Computed values

a free-standing (110) film of 4 cation layers cut from tetragonal (P42/nmc) HfO2, indexed on a 3.6 × 3.6 × 5.2 Å cell, with 2 × (O replaced by 2 F) on each face per 26 Å² cell by r2SCAN+rVV10 (remark: not checked against measurements; the film left that phase as it relaxed, and what it became depends on the search) → excess normal force per unit width per face along the 5.04 Å cell edge (positive in tension) -4.28 N/m, surface excess stress per side of the slab, at right angles to the 5.04 Å cell axis (negative if compressive) -5.72 N/m, excess shear stress per face along the 5.04 Å cell edge (absolute value) 0.00 N/m
bixbyite indium oxide, yttrium-for-indium substitution, In(C2) site, q = 0 by r2SCAN + T-matrix and Boltzmann transport (remark: this method missed its lab check) → defect concentration nd that lowers κL by 10% at room temperature 9.6e+20 cm⁻³
Si-H bond oxidation by H2O2 in water (SiGe cluster model Si(GeH3)2(OH)-H), explicit solvation by 3 extra H2O, etchant conc. 1 M, nonconcerted oxidation, alternate mechanism to the lowest found by PBE0-D3(BJ)/SMD//B3LYP-D4 (remark: this method missed its lab check) → activation free energy at 25 °C (largest rise from the reactants or any earlier minimum) 110.0 kJ mol⁻¹
the reaction Ta((CH3)3CN)* → Ta* + (CH3)3CN* on N-terminated ε-TaN(10-11) by rev-vdW-DF2 (remark: this method missed its lab check; no saddle, and the path may rise further) → barrier along the proposed path, relative to the adsorbed reactant 1.06 eV
amorphous Al2O3 with 7.2 OH/nm², reaction SiHCl3 → SiHCl2* + Cl*, lateral cell area: 1.11 nm² by HSE06-D3(BJ)//r2SCAN+rVV10 (remark: r2SCAN+rVV10 missed its lab check on barriers; includes a surface proton's move; one patch of a glass that a learned potential made; other bonds change too; the slab has a lower form) → activation barrier relative to the adsorbed state 0.24 eV
Ti at the Σ5 (310)[001] symmetric tilt grain boundary of Cu (fcc), Cu-site substitution, solute areal density 2.47 nm⁻² by r2SCAN + Landauer transport (remark: this method missed its lab check on pure metals' clean boundaries; may not be converged) → RA_doped − RA_clean 0.312 fΩ m², areal resistance 0.464 fΩ m², average electron reflection coefficient 34.7 %, Landauer G/A 0.7477 ×10¹⁵ S/m²
M-phase (P21/c) ZrO2 (-101) film with 8 layers of metal ions and vacuum on both sides, bare slab subjected to a biaxial strain of +3% by r2SCAN+rVV10 (remark: this method missed its lab check) → interlayer relaxation between cation layers 1 and 2 relative to the bulk (numbered from the surface, averaged over both faces) -12.8 %, interlayer relaxation between cation layers 2 and 3 relative to the bulk (numbered from the surface, averaged over both faces) -5.6 %, interlayer relaxation between cation layers 3 and 4 relative to the bulk (numbered from the surface, averaged over both faces) 0.7 %, interlayer relaxation between cation layers 4 and 5 relative to the bulk (numbered from the surface, averaged over both faces) -5.2 %
amorphous InGaZnO4 of low density (5.53 g/cm³), O atom (bonded to 3 In and 1 Zn; 3.19 Å from the defect) at interstitial H (charge -1; as H on metal; nearest metals In at 1.8 Å, In at 2.3 Å, Ga at 3.2 Å, Zn at 3.5 Å and Ga at 3.5 Å) by r²SCAN (remark: not checked against measurements; a learned potential made the glass; usually not the lowest form at this charge; without the cell's charged background, about 0.2 eV higher per unit of positive charge; with the core hole its sign may differ) → initial-state O 1s core-level binding energy shift relative to the O average in the defect-free film -0.44 eV, initial-state O 1s core-level binding energy shift relative to the same atom in the defect-free structure -0.07 eV
a bilayer of α-In2Se3 (fourfold side up) on α-In2Se3 (fourfold side down) in AbBcA BaCcB stacking, at -1% biaxial strain, sites lettered from the bottom, anions in capitals by r2SCAN+rVV10 (remark: not checked against measurements; a layer's own planes slip at some shifts, so it may keep its form only by symmetry) → valence band maximum at 0.30 of the way from Γ to M relative to the upper vacuum level -5.212 eV, wavefunction weight on layer 1 from the bottom at the valence band edge Ev 56 %, wavefunction weight on layer 2 from the bottom at the valence band edge Ev 44 %, CBM at Γ vs. vacuum (top surface) -4.162 eV, layer-projected weight of the conduction band minimum (CBM) on layer 1 from the bottom 49 %, layer-projected weight of the conduction band minimum (CBM) on layer 2 from the bottom 51 %
TiN(111), with a full layer of F in the places of the next N, bis(cyclopentadienyl)ruthenium adsorbed, 0.93 nm² cell by r2SCAN+rVV10 → shortest distance from the molecule's H to the surface's F 2.44 angstrom, Bader charge of the adsorbate 0.02 e
gas-phase dissociative electron attachment e⁻ + 4-ClC6H4NH2 → C6H4Cl (SMILES Clc1cc[c]cc1) + NH2⁻, parent molecule: 4-chloroaniline by ωB97M-V//ωB97X-D3(BJ) (remark: not checked against measurements) → thermodynamic threshold energy at 0 K 3.84 eV
TiN(001)/m-HfO2(010)/TiN(001) stack, Hf atom (bonded to 1 H at 1.95 Å, 5 O at 2.01 to 2.50 Å and 1 N at 2.52 Å; bonded to the added H; 2.6 Å into the monoclinic HfO2(010) from the electrode's outer plane) at H on O's site (1.8 Å into the monoclinic HfO2(010) from the electrode's outer plane) in a stack by PBEsol ΔSCF on r2SCAN geometries (remark: atoms' shifts narrowly missed their lab check; one small model of the interface; the stack has a lower, rebuilt form; a final state screened by an electron from the metal, up to 1 eV under the poorly screened one; the oxide's binding energies are probably too high) → Hf 4f core-level shift relative to the free HfF4 molecule (solid BE from EF, molecular BE from E_vac) -8.15 eV